* elementary step SiI$_{3}$* + * → SiI$_{2}$* + I* on tetragonal WSi$_{2}$(112) with Si termination: harmonic transition-state theory on optB88-vdW//rev-vdW-DF2 (remark: the same calculation in rev-vdW-DF2 missed its lab check on barriers) log₁₀ of the forward rate constant k$_{f}$ (s⁻¹) at 200 °C 9.3, log₁₀ of the forward rate constant k$_{f}$ (s⁻¹) at 300 °C 10.0, log₁₀ of the forward rate constant k$_{f}$ (s⁻¹) at 400 °C 10.5
* reaction Ti(CH3CH(CH3)O)* + H* → Ti* + CH3CH(CH3)OH* on Si-terminated C54-TiSi2(111): harmonic transition-state theory on rev-vdW-DF2 (remark: this method missed its lab check on barriers; the saddle is only one stage's, and another may be higher; DFT didn't follow the whole path) base-10 logarithm of the per-site forward rate constant in s⁻¹ at 200 °C and unit coverages -8.2, base-10 logarithm of the per-site forward rate constant in s⁻¹ at 300 °C and unit coverages -4.5, base-10 logarithm of the per-site forward rate constant in s⁻¹ at 400 °C and unit coverages -1.9, log10(k$_{rev}$/s⁻¹) at 300 °C, per site at unit coverages 11.7